Calculated properties

According to LAK on r2SCAN geometries, a Ga atom (neighbours O at 1.85, 1.86, 1.86 and 1.94 Å; nearest metal Ga at 3.03 Å; 6.12 Å from the defect) at an O vacancy holding one H (charge 0; as H on metal; the missing O was bonded to 2 Ga and 1 Zn; nearest metals Ga at 1.7 Å, Ga at 1.8 Å, Zn at 3.1 Å, Zn at 3.4 Å and In at 3.8 Å) in low-density amorphous structure of InGaZnO₄ at 5.24 grams per cubic centimetre (remark: a learned potential made the glass; this form is never the stable one in HSE06) has a local s spin magnetization inside the PAW sphere of 0.002 electrons, a p spin population ρ_p inside the atom's PAW sphere of 0.003 electrons and a d-orbital spin population in the atom's PAW sphere of 0.001 electrons. According to LAK on r2SCAN geometries, a Zn atom (neighbours O at 1.91, 1.99, 2.19, 2.22 and 2.39 Å; H at 2.02 Å; nearest metal Ga at 2.83 Å; 2.02 Å from the defect) at interstitial H (charge 0; as H on metal; nearest metals Zn at 1.7 Å, Zn at 2.0 Å, Zn at 3.0 Å, Zn at 3.2 Å and In at 3.3 Å) in amorphous oxide with a metal composition of In:Ga:Zn = 1:1:4 (remark: a learned potential made the glass; the structure isn't a minimum in HSE06; this form is never the stable one in HSE06) has a local s spin magnetization inside the PAW sphere of -0.007 electrons, a p spin population ρ_p inside the atom's PAW sphere of 0.000 electrons and a d-orbital spin population in the atom's PAW sphere of 0.033 electrons. At the HSE06 on r2SCAN geometries level, a Zn atom (neighbours O at 1.93, 1.95, 2.01 and 2.07 Å; nearest metal Zn at 3.09 Å; 4.46 Å from the defect) at an O vacancy (charge +1; the missing O was bonded to 1 In, 1 Ga and 2 Zn; nearest metals Ga at 1.8 Å, In at 2.0 Å, Zn at 2.1 Å, Zn at 2.1 Å and Zn at 3.5 Å) in amorphous oxide with a metal composition of In:Ga:Zn = 1:3:6 (remark: a learned potential made the glass; this form is never the stable one in HSE06) shows a local s spin magnetization inside the PAW sphere of 0.003 electrons, a p spin population ρ_p inside the atom's PAW sphere of 0.004 electrons and a d-orbital spin population in the atom's PAW sphere of 0.001 electrons. According to DFT-r2SCAN, a Ga atom (neighbours O at 1.82, 1.85 and 1.87 Å; nearest metal In at 3.01 Å; 1.54 Å from the defect) with the most spin in its sphere at an O vacancy (charge +1; the missing O was bonded to 3 In and 1 Ga; nearest metals Ga at 1.5 Å, In at 1.9 Å, In at 2.3 Å, In at 2.9 Å and Ga at 3.7 Å) in amorphous In-Ga-Zn oxide (In:Ga:Zn = 3:2:1) (remark: a learned potential made the glass; this form is never the stable one in HSE06) has a local s spin magnetization inside the PAW sphere of 0.048 electrons, a p spin population ρ_p inside the atom's PAW sphere of 0.076 electrons and a d-orbital spin population in the atom's PAW sphere of 0.014 electrons. At the HSE06 on r2SCAN geometries level, a Ga atom (neighbours O at 1.78, 1.83, 1.84 and 1.87 Å; nearest metal Ga at 3.00 Å; 4.94 Å from the defect) at an O vacancy holding one H (charge 0; as H on metal; the missing O was bonded to 2 Ga and 2 Zn; nearest metals Zn at 1.9 Å, Ga at 2.1 Å, Ga at 2.1 Å, Zn at 2.3 Å and Zn at 3.2 Å) in amorphous oxide of Ga and Zn in the atomic ratio 1:1 (remark: a learned potential made the glass; this form is never the stable one in HSE06) shows a local s spin magnetization inside the PAW sphere of -0.002 electrons, a p spin population ρ_p inside the atom's PAW sphere of -0.003 electrons and a d-orbital spin population in the atom's PAW sphere of 0.000 electrons. According to DFT-r2SCAN, an H atom (neighbours Zn at 1.77 Å (which has 4 O), Ga at 1.95 Å (4 O); nearest O at 2.10 and 2.25 Å) with the most spin in its sphere at an O vacancy holding two H (charge +1; as two H on metals; the missing O was bonded to 2 Ga and 2 Zn; nearest metals Ga at 2.2 Å, Zn at 2.4 Å, Ga at 2.4 Å, Zn at 2.6 Å and Ga at 3.6 Å) in amorphous Ga-Zn oxide (Ga:Zn = 2:1) (remark: a learned potential made the glass; this form is never the stable one in HSE06) has a local s spin magnetization inside the PAW sphere of 0.222 electrons. At the HSE06 on r2SCAN geometries level, an In atom (neighbours O at 2.04, 2.06, 2.10, 2.18 and 2.30 Å; nearest metal Ga at 3.25 Å; 5.19 Å from the defect) at an O vacancy (charge +1; the missing O was bonded to 1 In and 2 Ga; nearest metals Ga at 1.5 Å, Ga at 2.0 Å, In at 2.5 Å, Ga at 3.3 Å and Ga at 3.6 Å) in amorphous oxide of In and Ga in the atomic ratio 1:5 (remark: a learned potential made the glass; this form is never the stable one in HSE06) shows a local s spin magnetization inside the PAW sphere of 0.005 electrons, a p spin population ρ_p inside the atom's PAW sphere of 0.002 electrons and a d-orbital spin population in the atom's PAW sphere of 0.000 electrons. At the HSE06 on r2SCAN geometries level, a Zn atom (neighbours O at 1.94, 1.94, 1.99 and 2.27 Å; H at 1.70 Å; nearest metal In at 3.02 Å; 1.7 Å from the defect) at interstitial H (charge 0; as H on metal; nearest metals Zn at 1.7 Å, Zn at 2.8 Å, Ga at 2.9 Å, In at 3.2 Å and In at 3.3 Å) in amorphous In-Ga-Zn oxide (In:Ga:Zn = 2:1:2) (remark: a learned potential made the glass; the structure isn't a minimum in HSE06; this form is never the stable one in HSE06) shows a local s spin magnetization inside the PAW sphere of 0.002 electrons, a p spin population ρ_p inside the atom's PAW sphere of 0.018 electrons and a d-orbital spin population in the atom's PAW sphere of 0.073 electrons.